formula  space group  case  functional  remark  ΔE_sub [eV]
triclinic Ba₅Sr₄Ca₄ intermetallic  P1̄  Sr-site La (La_Sr), 1/8 substitution  optB88-vdW  doubtful: it includes the strain energy of another functional's geometry  0.45
rutile vanadium dioxide  -  O-site S (S_O), 1/16 substitution  r2SCAN+D3(BJ)  -  3.58
Pt2PdNi3  C2  Ga substituting for Ni (site 3 of 3), 1 in 18  SevenNet-0 (machine-learned potential)  -  -1.48
wolframite-type MgWO4  P2/c  Bi substituting for Mg, 1 in 4  DFT-PBEsol  -  5.35